First-principles data

1. V_O complex with 2 N replacing 2 neighboring O, near the a-HfO2/a-In2O3 interface, 0.0 angstroms inside the HfO2 (amorphous) from interface 1: DFT-HSE06 (remark: one site in one model; a lower structure may be missing; includes a wider rearrangement of the stack; an unsure charge correction; not checked against measurements) ΔE_pass vs. gas-phase N2 and O2 molecules, negative if exothermic, EF at the mid-gap of a-In2O3 5.72 eV
2. an O vacancy with 2 N in place of 2 O beside it near the interface of amorphous Al2O3 on amorphous InGaZnO4, 0.6 Å into the amorphous Al2O3 from interface 1: DFT-HSE06 (remark: one site in one model; a lower structure may be missing; a nearby site is lower; a lower state of another sort isn't counted; the defect moves or rebonds away from this site; includes a wider rearrangement of the stack; not checked against measurements) ΔE_pass vs. gas-phase N2 and O2 molecules, negative if exothermic, EF at the mid-gap of a-InGaZnO4 8.48 eV
3. V_O complex with 2 N replacing 2 neighboring O, near the a-HfO2/a-In3GaZn2O8 interface, 0.1 angstroms inside the HfO2 (amorphous) from interface 1: HISS (remark: one site in one model; a lower structure may be missing; the defect moves or rebonds away from this site; an unsure charge correction; not checked against measurements) ΔE_pass vs. gas-phase N2 and O2 molecules, negative if exothermic, EF at the mid-gap of a-In3GaZn2O8 7.24 eV
4. defect complex of an O vacancy and 2 N substituted for 2 adjoining O in the vicinity of the a-SiO2–a-InGaZnO4 interface (structural model 2), 2.3 angstroms inside the InGaZnO4 (amorphous) from interface 1: DFT-HSE06 (remark: one site in one model; the defect moves or rebonds away from this site; an unsure charge correction; a lower structure may be missing; a nearby site is lower; a lower state of another sort isn't counted; includes a wider rearrangement of the stack; its depth differs with its charge; not checked against measurements) ΔE_pass vs. gas-phase N2 and O2 molecules, negative if exothermic, EF at the mid-gap of a-InGaZnO4 6.21 eV
5. O vacancy with 2 N in place of 2 O beside it near the interface of amorphous Al2O3 on bixbyite In2O3(001), 0.1 angstroms inside the Al2O3 (amorphous) from interface 1: HISS (remark: one site in one model; a nearby site is lower; a lower state of another sort isn't counted; a lower structure may be missing; includes a wider rearrangement of the stack; not checked against measurements) passivation reaction energy (negative if exothermic) exchanging atoms with N2 molecules and O2 molecules (Fermi level at mid-gap of bixbyite In2O3) 8.56 eV
6. V_O complex with 2 N replacing 2 neighboring O, near the a-HfO2/a-InGa3Zn2O8 interface, 0.7 angstroms inside the InGa3Zn2O8 (amorphous) from interface 1: HISS (remark: one site in one model; a nearby site is lower; a lower state of another sort isn't counted; a lower structure may be missing; the defect moves or rebonds away from this site; includes a wider rearrangement of the stack; not checked against measurements) ΔE_pass vs. gas-phase N2 and O2 molecules, negative if exothermic, EF at the mid-gap of a-InGa3Zn2O8 6.00 eV